Calculated properties

According to DFT-r2SCAN, the (100) facet of Ag₈As [I4/mmm] (13.0 Å thick layer) has a work function of 4.10 eV.
At the r2SCAN+rVV10 level, the (112̄0) facet of CaNiO₃ [R3̄c] (8.0 Å thick layer) shows a work function of 6.46 eV.
According to DFT-r2SCAN, the (100) facet of TlSbO₄ [Cmmm] (10.3 Å thick layer) has a work function of 7.13 eV.
At the r2SCAN+D3(BJ)-ATM level, the (100) facet of Mg₃WRh₄ [I4/mmm] (10.9 Å thick layer) shows a work function of 4.44 eV.
At the DFT (LDA) level, the (112̄0) facet of Au₂SbTe [R3̄m] (4.0 Å thick layer) shows a work function of 4.66 eV.
At the r2SCAN+rVV10 level, the (010) surface of MnFeB2 [Amm2] (8.7 Å film) shows a work function of 4.38 eV.
At the HISS level, a (101) thin film of NbIr (approximately 9 Å thick, with V on the outermost Nb sites) (remark: doubtful) shows a work function of 4.23 eV.
According to DFT-PBEsol, the (100) surface of Au3InSbBi [P21/m] (14.8 Å film) has a work function of 4.22 eV.
According to DFT-HSE06, a (110) film of Ti4MnIr (about 8 Å thick, with Co for the outermost Ir) has a work function of 4.16 eV.
According to r2SCAN+rVV10, the (0001) facet of Co₂Ni₃Cu [P3̄m1] (12.1 Å thick layer) has a work function of 4.83 eV.
According to DFT (LDA), a (101) thin film of Mg₅Y (approximately 13 Å in thickness, {301}-oriented in the parent tetragonal frame, cadmium in place of the outermost magnesium) has a work function of 4.01 eV.
At the DFT-r2SCAN level, the (010) facet of MgRh₃In₂ [Cmmm] (20.1 Å thick layer) shows a work function of 4.40 eV.
According to DFT-r2SCAN, the (101) facet of V₅MoMn₄ [P4/mmm] (11.3 Å thick layer) has a work function of 4.00 eV.
According to DFT-PBEsol, the (110) facet of CaPtP [P2₁3] (8.7 Å thick layer) has a work function of 2.79 eV.
According to DFT-HSE06, the (100) surface of Hf2MoPtSi2 [Pmn21] (11.1 Å film) has a work function of 3.95 eV.
At the DFT-HSE06 level, the (110) surface of Ir5Pt [P4/mmm] (5.8 Å film) shows a work function of 5.52 eV.
According to rMS-RPBEl, the (110) facet of Zr₂NbIn [P4/mmm] (12.4 Å thick layer) has a work function of 4.07 eV.
According to DFT (LDA), a (100) thin film of YbRu₂Si₂ (approximately 8 Å thick, with Au on the outermost Ru sites) has a work function of 4.55 eV.
At the DFT-PBEsol level, the (100) facet of BaNi₂SnSb [P4/nmm] (9.0 Å thick layer) shows a work function of 3.75 eV.
According to vdW-DF-cx, the (110) surface of ScHfIrCu [F-43m] (6.8 Å film) has a work function of 3.40 eV.
At the vdW-DF-cx level, a two-dimensional structure of NiV₂Se₆ [C2/m] (1-layer) shows a work function of 5.23 eV.
At the WC+SOC level, the (100) surface of HfSbTe [Immm] (9.6 Å film) shows a work function of 4.29 eV.
According to PBEsol+SOC, the (101̄0) facet of GdOs₂ [P6₃/mmc] (4.6 Å thick layer) has a work function of 3.08 eV.
According to DFT-PBEsol, a (0001) thin film of Ti₂VMo₂ (slab thickness of about 14 Å, indexed in the ordered cell, Ti atoms nearest the surface replaced with Hf) has a work function of 3.17 eV.
At the vdW-DF-cx level, a two-dimensional structure of PtPdTe₃S (remark: doubtful) shows a work function of 4.35 eV.
At the HISS+SOC level, the (001) facet of Sr₈N₄O [F4̄3m] (5.4 Å thick layer) shows a work function of 2.54 eV.
According to DFT-HSE06, the (100) surface of Sc5NO5 [C2/m] (9.4 Å film) has a work function of 2.45 eV.
At the DFT-HSE06 level, the (110) facet of NbO-type tungsten mononitride (3.9 Å thick layer) (remark: doubtful) shows a work function of 3.71 eV. Measurements on WN (phase not stated) find a work function of 5 eV (capacitor top electrode material).
According to DFT-r2SCAN, the (110) surface of Ni5Ge [Cmme] (6.0 Å film) has a work function of 4.88 eV.
At the DFT-PBEsol level, the (100) facet of Fe₄ZnGa [C2/m] (14.0 Å thick layer) shows a work function of 4.19 eV.
According to mBEEF, the (100) surface of LaCu2GaGe [P4/nmm] (8.4 Å film) has a work function of 4.05 eV.
According to DFT (LDA), the (101̄0) facet of CaMg₃ [P6₃/mmc] (11.7 Å thick layer) has a work function of 3.07 eV.